r2SCAN with spin-orbit coupling, by independent particles and with the shift to HSE06's gap run on Bi12GeO20 (I23), on the r2SCAN structure finished: ε∞ = 5.63
PBE0 run on CuSO₄ (Pnma, orthorhombic) finished: calculated minimum vertical gap between the valence and conduction bands = 4.68 eV